DFT results

At the r2SCAN molecular dynamics level, the recoil ejection of HfF3 from the surface of reconstructed clean monoclinic HfO2(001) in which each replaced O then gave way to 2 F, at 2.8 per nm² (kick along the outward normal to the group HfF3 as a whole with ligands that it shared with its neighbours, which has 4 Hf-O and 3 F-Hf bonds to the surface and whose Hf lies 1.60 Å below the highest atom, 1.06 nm² cell at 0 K, one trajectory after a recoil of 30.52 eV) shows a force pulling the HfF3 fragment back toward the surface at 227.13 fs of 1.55 eV/Å and a force pulling the HfF3 fragment back toward the surface at 260.18 fs of 0.20 eV/Å.
According to LDA, perovskite SrZrO3 with 1 Ga for Zr and 1 interstitial H in 8 formula units (lowest arrangement found, stress-free, space group P1, pseudocubic axes a ≤ b ≤ c, single domain at 0 K and fixed strain) (remark: the same calculation in r2SCAN+rVV10 missed its lab check; the cell is polar, so this may be a frozen ferroelectric's response) has a min. principal dielectric constant (static) of 27.0, an intermediate principal component of the diagonalized static dielectric tensor of 28.4 and a largest eigenvalue of the static dielectric tensor of 37.8.
At the HSE06 on r2SCAN+rVV10 geometries level, the polar Pca2₁ phase of Hf0.25Zr0.75O2 with 6.25 cat.% La and compensating vacancies on 1.56% of O sites (stress-free, one quasi-random Zr23Hf7La2O63 cell, lowest unconstrained path found for polarization reversal in 32 formula units) shows a calculated energy gap (at the transition state) of 5.27 eV.
At the PBEsol on rescaled r2SCAN geometries level, decohesion between adjacent (11-20) planes in B2Zr (space group #191) (AlB2-type structure, with a stepped cut in a cell of 5.49 × 7.10 Å) (remark: not checked against measurements) shows a relaxed W_sep (two-surface total, lowest-energy r2SCAN geometry found) of 7.16 J/m2.
According to HSE06 + one-dimensional multiphonon theory, a substitutional osmium impurity at the zinc site in wurtzite OZn (net spin 1 μB at charge +3 and 0 μB at charge +2) (remark: from an extrapolated curve; other routes probably dominate; the repulsion is overstated; such values missed their lab check badly, and real capture can be far faster) has a direct multiphonon hole capture cross-section at 300 K, charge state +2 of 2.4e-22 cm², a direct multiphonon hole capture cross-section at 150 K, charge state +2 of 6.6e-24 cm², a direct multiphonon hole capture cross-section at 450 K, charge state +2 of 1.2e-21 cm², a hole capture coefficient Cp at 300 K by direct multiphonon capture, initial charge state +2 of 2.1e-15 cm³/s and an Ea(σp) near 300 K, q = +2 before capture of 0.11 eV.
According to r²SCAN, grain-boundary diffusion of Si along the Σ11 (113)[1-10] symmetric tilt boundary of fcc Al (remark: this method missed its lab check) has a segregation energy, E_seg, with respect to the most stable bulk site in Al (negative for attraction) of -0.16 eV.
At the r²SCAN level, hafnium diffusion by exchange with a vacancy in CNb (space group #225) (on Nb's site, paired with a vacancy of Nb) (remark: not checked against measurements) shows a solute–vacancy binding energy (positive = attractive) of -0.03 eV.
According to rev-vdW-DF2, the band of the umbrella of CH3 bonded to C (one mode per cell) at the reacting site after the step O-H* + Si(nPr)(OMe)3 → O-Si(nPr)(OMe)2* + MeOH on α-cristobalite SiO2(101) surface with 4.9 single silanol groups per nm² (1.6 nm² cell) (remark: not checked against measurements; the product may have lower forms) has an infrared intensity per cell for polarization perpendicular to the surface of 0.9 km/mol.
At the rev-vdW-DF2//r2SCAN+rVV10 level, the removal of one surface atom as TiF4(g) on fluorinated rutile TiO2 (110) surface in reconstructed form, terminal and bridging F present, with 5.2 O per nm² replaced by 2 F each (1.15 nm² cell) (remark: not checked against measurements; a rebuilt layer, which a real surface needn't reach; an upper bound; sensitive to the slab's thickness) shows an energy of removal at the most favourable site found, using surface ligands where any are needed of 2.26 eV.
According to RPBE//rev-vdW-DF2, the reaction Hf(CH3O)(MeCp)(CH3)* → Hf(CH3O)(CH3)* + (MeCp)* on Si-terminated HfSi(210) (axes b < c < a) (remark: this method puts whole depositions too far uphill) has a reaction energy with each species adsorbed separately of 0.99 eV.
At the RPBE + harmonic transition-state theory on rescaled r2SCAN geometries and vibrations level, S migration by the interstitial mechanism in Ti2N (space group P42/mnm) (at rest S takes a site of N and pushes that atom out, in the slowest direction, within the (001) plane) (remark: not checked against measurements; the lowest interstitial has a host atom off its site, which may take a high barrier to reach; in the undisturbed crystal it would dissolve less, bind to vacancies more strongly and perhaps move faster; one saddle of the network is mostly a move of host atoms, with an assumed prefactor; reaching this path from the most stable site may cost more) shows a log10 of the diffusion coefficient in m²/s at 100 °C of -42.0, a log10 of the diffusion coefficient in m²/s at 400 °C of -26.3, a log10 of the diffusion coefficient in m²/s at 800 °C of -19.1, an activation energy for diffusion from the Arrhenius slope at 400 °C of 2.60 eV and a base-10 logarithm of the Arrhenius prefactor for diffusion in m²/s at 400 °C of -6.9.
At the r2SCAN+rVV10 level, the band of the rock of CH3 bonded to Si (mixed with the rock of CH3 bonded to Mo and Si; the higher in wavenumber of 2 such; one mode per cell) at the reacting site after the step SiHMe3 → SiMe3* + H* on bare Mo(110) (1.1 nm² cell) (remark: the product may have lower forms) shows a proportion of the band due to the named motion of 59 %.
At the transition-state theory on r2SCAN+rVV10 with PBEsol's prefactor level, a P adatom on W(211) (remark: this method missed its lab check on barriers; the program warned about an electronic state; the slab's magnetism may be an artefact) shows a hopping rate per path in the second easiest direction at 25 °C of 1.4e-07 s⁻¹, a hopping rate per path in the second easiest direction at 100 °C of 0.0012 s⁻¹, a hopping rate per path in the second easiest direction at 250 °C of 34 s⁻¹ and a hopping rate per path in the second easiest direction at 400 °C of 10000 s⁻¹.
According to HSE06 on r2SCAN geometries, substitutional Si on the Ga site at the P-core 30° Shockley partial in GaP (space group #216) (Burgers vector 1/6⟨112⟩, line along ⟨110⟩, glide plane (111), core structure: glide set, with its core atoms paired along the line, one defect per 15.4 Å of line) (remark: not checked against measurements) has a thermodynamically stable defect charge state at the core, midgap Fermi level of -1 e and a ground-state charge of the defect in bulk material away from the dislocation, EF at the middle of the band gap of 1 e.
According to rev-vdW-DF2, Ni(tmeda)(C2H5)Cl adsorbed on Al-terminated Ni2Al3(10-11) (tmeda: tetramethylethylenediamine) (remark: a bond is so stretched that an adsorbate may be little more than its pieces; a pose with a barely broken bond is lower; some starts fell apart, so it may be short-lived) has a total net Bader charge summed over the adsorbate atoms of -2.55 e, a Δφ on adsorption at 1.93 nm² per adsorbate of -0.54 eV and an upper end of the adsorbate's harmonic vibrational spectrum of 3054 cm⁻¹.
At the HSE06 on r2SCAN geometries level, zirconium interstitial at the 30° Shockley partial in Si (space group #227) (Burgers vector 1/6⟨112⟩, line along ⟨110⟩, glide plane (111), core structure: glide set, with its core atoms paired along the line, one defect per 15.4 Å of line) (remark: not checked against measurements) shows a (+1/0) transition level above the bulk valence band maximum for the defect in bulk material of 0.95 eV and a (0/-1) transition level above the bulk valence band maximum for the defect in bulk material of 1.07 eV.
At the HSE06 on r2SCAN geometries level, an O atom (bonded to 3 In; 3.32 Å from the defect) at an O vacancy with one H 4.3 Å away (charge -1; as H on metal; the missing O was bonded to 1 In and 2 Ga; the metals nearest to the vacant site are Ga at 1.6 Å, Ga at 1.7 Å, In at 1.8 Å, Ga at 2.7 Å and Ga at 4.2 Å) in a-InGaO (In:Ga = 1:1) (remark: such values missed their lab check; a learned potential made the glass; metals trap two of the electrons, and in HSE06 such forms are almost never as stable as charge +1) shows a ¹⁷O NMR quadrupolar coupling parameter C_Q of 4.86 MHz.
At the r2SCAN+rVV10 level, an unsupported 6-cation-layer (100) slab cleaved from ferroelectric o-HfO2 (Pca21) (polar axis c, 1×2 cell, bare, doped with 2 La for Hf and 1 O vacancy per 51 Å² cell, dopants in the outermost cation layer) (remark: not checked against measurements; the doped film is only metastable) shows a mean doping-induced bond-vector change in cation layer 1 from the dopant-side face of 0.96 Å, a mean doping-induced bond-vector change in cation layer 2 from the dopant-side face of 0.41 Å, a mean doping-induced bond-vector change in cation layer 3 from the dopant-side face of 0.17 Å, a mean doping-induced bond-vector change in cation layer 4 from the dopant-side face of 0.07 Å, a mean doping-induced bond-vector change in cation layer 5 from the dopant-side face of 0.05 Å and a mean doping-induced bond-vector change in cation layer 6 from the dopant-side face of 0.03 Å.
At the r²SCAN level, a Ga atom (bonded to 5 O; 2.91 Å from the defect) at an O vacancy holding two H (charge +2; as one H on metal and a hydroxyl; the missing O was bonded to 2 In and 1 Ga; nearest metals Ga at 1.9 Å, In at 2.3 Å, In at 2.4 Å, In at 3.4 Å and Ga at 3.5 Å) in a-InGaO (In:Ga = 1:2) (remark: not checked against measurements; a learned potential made the glass; includes a lasting rearrangement of the glass; without the cell's charged background, about 0.2 eV higher per unit of positive charge; with the core hole its sign may differ) shows an initial-state Ga 1s core-level binding energy shift relative to the Ga average in the defect-free film of 0.20 eV and an initial-state Ga 1s core-level shift (CLS) from the same atom's binding energy in the pristine structure of -0.04 eV.
At the r²SCAN level, a-InZnO (In:Zn = 1:1) (defect-free) (remark: such values missed their lab check; a learned potential made the glass) shows a ¹⁷O C_Q magnitude averaged over sites and over 7 quenched models of 2.65 MHz, an average magnitude of the ¹⁷O quadrupole coupling constant C_Q, lowest of 7 melt-quenched structures of 2.51 MHz, a mean ¹⁷O QCC magnitude (C_Q, highest of 7 quenched configurations) of 2.89 MHz, a 1σ inter-sample scatter of the mean ¹⁷O NQCC magnitude, C_Q, over 7 quenched models of 0.13 MHz, a mean size of the quadrupole coupling C_Q of ⁶⁷Zn, mean over 7 quenched samples of 21.2 MHz and a mean size of the quadrupole coupling C_Q of ⁶⁷Zn, lowest of 7 quenched samples of 18.9 MHz.
According to r2SCAN ΔSCF on r2SCAN+rVV10 geometries, an O atom (bonded to C, and to In of the surface) of intact adsorbed HCOOH on clean (110) surface of InP (coverage 0.68 per nm²) (remark: not checked against measurements; less sure, as electrons probably drifted into a level that the hole pulls down) has an O 1s BE shift (reference: O attached to C in HCOOH vapor) of -1.22 eV and a final-state contribution to the O 1s core-level shift relative to O bonded to C in gas-phase HCOOH of -2.53 eV.
At the RPBE level, the (30-31)[1-210] symmetric tilt grain boundary in hcp Ru (pulled along its normal at 0 K with the lateral lattice held, 60-site bicrystal 2.7 Å across at its narrowest with boundaries 12 Å apart, 450 eV cutoff, strain counted from the clean bicrystal's length, tension positive) (remark: a lower structure of the boundary may exist; the cell's two boundaries interact) shows a normal stress σn (ε = 14.25%) of 26.6 GPa.
According to LAK on r2SCAN geometries, an O atom (bonded to 4 In; 2.93 Å from the defect) at interstitial H (charge -1; as H on metal; nearest metals Zn at 1.8 Å, In at 2.0 Å, In at 3.3 Å, In at 3.3 Å and In at 3.4 Å) in a-InZnO (In:Zn = 5:1) (remark: such values missed their lab check; a learned potential made the glass; usually not the lowest form at this charge) has a ¹⁷O NMR quadrupolar coupling parameter C_Q of -3.05 MHz.
According to TASK on r2SCAN+rVV10 geometries, a shorted FeCAP made of (001)-oriented Pca21 Hf0.5Zr0.5O2 and Mo(110) electrodes (8 cation planes thick, ordered alloy, bcc Mo strained to fit the film, abrupt single-domain model, polarization counted from cubic fluorite, with Mo in place of all the outermost cations and 1 O added for each outermost cation at its top interface, polarized away from the top interface) (remark: not checked against measurements; sensitive to spin; the film became distorted at an interface) has an electric field in the film perpendicular to the interfaces (positive in the polarisation direction) of -8.2 MV/cm.
At the r²SCAN level, BP (space group #216) (in tension along [110], other stresses relaxed) (remark: this method missed its lab check; in r2SCAN an instability sets in before the peak) shows a tensile σ_ideal (first true-stress peak) of 44.1 GPa and an ideal strength to Young's modulus ratio of 0.110.
At the one-shot HSE06 on r2SCAN+rVV10 orbitals and geometries level, a free-standing (111) film of 6 cation layers cut from polar orthorhombic (Pca21) HfO2 (polar axis c, with 1 × (OH⁻ added on the positive face and H⁺ added on the negative face), doped with 2 Y for Hf and 1 O vacancy per 45 Å² cell, dopants in the outermost cation layer at the polarization's positive face) (remark: not checked against measurements; includes a lasting rearrangement of the host; sensitive to the arrangement of H; the k-mesh can miss a band edge) shows an ionization potential of the positively poled surface of 6.69 eV, an ionization energy of the negative polar surface of 7.05 eV, an E_vac − E_CBM at the positive polar face of 0.89 eV, an electron affinity (EA) on the face with negative polarisation charge of 1.25 eV and a calculated energy gap (counting any surface states) of 5.80 eV.
According to r2SCAN+rVV10//rev-vdW-DF2, SiH2CH3 adsorbed on Si-terminated MnP-type RhSi(011) (axes b < a < c) precovered with 8.8 CH3 per nm² (1.58 nm² cell) (remark: the same calculation in rev-vdW-DF2 missed its lab check on clean surfaces; the layer rearranges into a lower form than its reference; the search may have missed a lower arrangement of the layer) has a reaction energy to form it from the gases CH4, SiH4 and H2 of -0.22 eV and a change in adsorption energy relative to the clean surface (positive = weaker binding) of 0.91 eV.
At the PBEsol on HSE06 geometries level, a substitutional aluminum impurity at the boron site neighboring a substitutional silicon impurity at the boron site in hexagonal BN (at the measured lattice, charge 0, spin 1/2, about C1 symmetry, nucleus: Si with 3 N at 1.68 to 1.71 Å, part of the defect and with the most spin) (remark: the isotropic part lacks core polarization) shows a ²⁹Si Fermi contact term of -724 MHz and an anisotropic HF interaction constant b for ²⁹Si (defined by A∥ = a + 2b) of -55.0 MHz.
According to transition-state theory with Eckart tunneling on ωB97M-V//ωB97X-D3(BJ), the gas-phase abstraction Ir(EtCp)(CO)2 + O → Ir(cyclo[C(CH2CH2)CHCHCHCH])(CO)2 + OH (remark: not checked against measurements) has a log10 of the high-pressure-limit rate constant (cm³ molecule⁻¹ s⁻¹) at 100 °C of -10.9, a log10 of the high-pressure-limit rate constant (cm³ molecule⁻¹ s⁻¹) at 200 °C of -11.3, a log10 of the high-pressure-limit rate constant (cm³ molecule⁻¹ s⁻¹) at 300 °C of -11.5 and a log10 of the high-pressure-limit rate constant (cm³ molecule⁻¹ s⁻¹) at 400 °C of -11.6.
At the HSE level, F on C's site next to vanadium (V, which isn't a vacancy) on Si's site in 4H-SiC (space group P63mc) (4H polytype, charge 0, spin 1, on the hexagonal site of Si and the quasi-cubic site of C, about Cs symmetry, nucleus: Si with 4 C at 1.85 to 1.91 Å, 3.09 Å from the atom with the most spin, mean of 2 alike) shows a local spin population from Voronoi analysis of 0.013 electrons, an atomic s spin population ρs (PAW sphere) of 0.004 electrons and a Np↑ − Np↓ in the atom's PAW sphere of 0.005 electrons.
At the r2SCAN-D4//ωB97X-D3(BJ) level, the gas-phase ligand exchange Ir(hfac)(CO)2 + AlCl3 → IrCl(CO)2 + Al(hfac)Cl2 (hfac: hexafluoroacetylacetonate) (remark: not checked against measurements) shows an enthalpy of the singlet transition state for step 2 of 2 relative to the separated reactants at 298 K of -62.6 kJ/mol.
At the PBEsol on r2SCAN geometries level, hafnium diffusion by exchange with a vacancy in NTa (space group #189) (on Ta's site, paired with a vacancy of Ta) (remark: the same calculation in r2SCAN missed its lab check; may not be converged with the cell's size) shows an activation energy for diffusion with a frozen-in vacancy concentration of 3.87 eV.